Simulation summary

HSE06-D3(BJ)//r2SCAN+rVV10 gives a neutral Ga atom on Ge's site in clean Ge(001)-(2×1) under −3.0% biaxial strain (1.20 nm² slab cell) (remark: r2SCAN+rVV10 missed its lab check) a segregation energy from layer 9 to layer 6, negative if favorable of -0.02 eV.